At the PBEsol level, a (11-20) thin film of Ba2AgSi (about 9 Å thick (on the ordered crystal's own axes)) shows a work function of 2.55 eV.
At the PBEsol level, a Ru substitutional on Ir in Sc2Ir (space group Fd-3m, cubic) (1 in 8) shows a substitution energy of 1.09 eV.
At the PBEsol level, Rb6Na2Au4Bi3Sb (space group Cm, monoclinic) shows a volume of 34.8 Å³/atom.
At the r²SCAN level, MgGa2S2Te2 (space group P1, triclinic) shows a hole mass (harmonic mean over directions) of 0.949 m_e, a shear modulus (Hill average) of 19.30 GPa, a Young's modulus (Hill average) of 49.15 GPa, a Poisson's ratio (Hill average) of 0.273, a longitudinal speed of sound in a polycrystal of 3.842 km/s and a transverse speed of sound in a polycrystal of 2.146 km/s.
According to PBEsol+SOC, HfFe5 (space group F-43m, cubic) has a magnetic moment of 1.78 μB/atom.
According to r2SCAN+D3(BJ), a Cl substitutional on At (site 1 of 2) in LaFAt2 (space group R3m, rhombohedral) (1 in 14) has a substitution energy of -1.27 eV.
At the SOGGA11 level, ordered AlSb0.75P0.25 (space group P-43m, cubic) shows a shear modulus (Hill average) of 27.40 GPa, a Young's modulus (Hill average) of 71.63 GPa, an energy of mixing from AlP and AlSb in the F-43m structure of 45.32 meV/atom, a Poisson's ratio (Hill average) of 0.307, a Vickers hardness (empirical estimate) of 4.137 GPa and a longitudinal speed of sound in a polycrystal of 5.027 km/s.
At the PET-OMAD-S+D3(BJ) (machine-learned potential) level, Al2Si2P3Br3 (space group P31m, trigonal) shows a formation energy of -0.39 eV/atom.
At the r²SCAN level, Nb2Mn3Ge (space group P6_3/mmc, hexagonal) shows a lattice constant a of 4.925 Å and a lattice constant c of 8.021 Å.
At the PBEsol level, Nb12Al13Co (space group Cm, monoclinic) (close pair) (remark: doubtful) shows an interaction energy of the pair (negative for attraction) of 0.897 eV.
According to HISS, the (0001) facet of Pt7Pd2 (space group P-31m, trigonal) (20.3 Å film) has a density of states within about 0.2 eV of the Fermi level of 1.121 states/eV per atom.
At the PET-OMat-S+D3(BJ) (machine-learned potential) level, Cu2CdGeS4 (space group I-42m) shows a bulk modulus of 79 GPa.
According to r2SCAN+SOC, the (10-10) facet of Mg2RuGa (space group P6_3/mmc, hexagonal) (11.2 Å film) has a work function of 3.63 eV.
At the optB88-vdW level, a Cl substitutional on S in 2H-NbS2 (space group P6_3/mmc, hexagonal) (1 in 16) (remark: doubtful: it includes the strain energy of another functional's geometry) shows a substitution energy of -0.78 eV.
At the r²SCAN level, Ca2AuZn3 (space group Cm, monoclinic) shows a volume of 21.0 Å³/atom.
At the PET-OMat-S+D3(BJ) (machine-learned potential) level, MgGeAs2 (space group I-42d, tetragonal) shows a volume of 24.6 Å³/atom.
At the HLE16 level, a neutral vacancy on the I sublattice in Ac3O4I (space group P4/mmm, tetragonal) (32-atom cell) (remark: doubtful) shows a net spin moment of the cell of 0.939 μB.
According to r²SCAN, a Mo substitutional on Ag in wurtzite-stannite Ag2HgSnSe4 (1 in 8) has a mean distance from the doped site to its 4 nearest neighbours of 2.395 Å and a change in volume per atom of 1.048 %.
At the PET-OMat-S (machine-learned potential) level, a Cr substitutional on Ti in gamma TiAl (1 in 16) shows a substitution energy of 0.85 eV.
At the SCAN level, a neutral O vacancy in Mg2HfO4 (space group I41/amd) (28-atom cell, from the pure elements) (remark: doubtful: it includes the strain energy of another functional's geometry) shows a formation energy of 7.24 eV.
At the rVV10 level, a neutral vacancy on the Se sublattice (site 2 of 4) in SnPt2S2Se4 (space group P3m1, trigonal) (36-atom cell, from the pure elements) shows a formation energy of 1.94 eV.
According to TASK, the (100) surface of RaAgSF (space group P4/nmm) (8.6 Å film) has an ionization potential of 3.83 eV.
According to r2SCAN0, a C substitutional on S in GaS (space group R-3m, rhombohedral) (1 in 14) has a calculated gap between filled and empty levels of 1.626 eV.
According to r2SCAN-L, CaIrO3 (space group Cmcm) has a density of states within about 0.4 eV of the Fermi level of 0.544 states/eV per atom.